Computed values

With PBE+U, we obtain for Pd(100)|MgO|NiO|MgO at +1% strain a WF of 3.40 eV, an E$_{ord}$ of 96.0 meV and a separation work of 0.723 J/m2.

With VASP (PBE+U), we obtain for Mo(100)|MgO|MnO a WF of 2.32 eV, an E$_{ord}$ of 6.08 meV, a 2D stress of the film of 3.10 N/m and a separation work of 2.24 J/m2.

Calculations on Ag(100)/MgO/MgO/NiO at −2% strain with VASP (PBE+U) yield a WF of 3.66 eV, an E$_{ord}$ of 55.4 meV, a 2D stress of the film of -5.89 N/m and a separation work of 0.343 J/m2.

With VASP (PBE+U), we obtain for Ag(100)|NiO|NiO|NiO at −0.7% strain a WF of 3.53 eV, an E$_{ord}$ of 62.2 meV and a separation work of 0.452 J/m2.

With our DFT code (r²SCAN), we obtain for Au(100)|MgO|NiO|MgO at −2% strain a WF of 3.46 eV, an E$_{ord}$ of 146 meV and a separation work of 0.616 J/m2.

With our DFT code (r²SCAN), we obtain for Mo(100)|CaO|MnO at −2% strain a WF of 2.86 eV, an E$_{ord}$ of 21.5 meV, a 2D stress of the film of -9.39 N/m and a separation work of 1.80 J/m2.